DFT results

DFT-r2SCAN run on BaSrPt (F-43m), (110) facet, 15.8 Å film finished: γ_surf = 0.49 J/m^2
DFT-r2SCAN run on CaPdAgSi2, thin (100)-oriented layer, about 10 Å thick, with Cd for the outermost Ag finished: work function φ = 4.27 eV
AM05 run on BaPbHfZrO6 (Cm) (remark: doubtful: it includes the strain energy of another functional's geometry) finished: energy of mixing ΔE_mix (reference states: BaPbHf2O6 and BaPbZr2O6, both in space group Imm2) = 0.112 meV per atom
DFT-r2SCAN run on Pd7Ag (Fm-3m) finished: lattice parameter a = 7.871 angstrom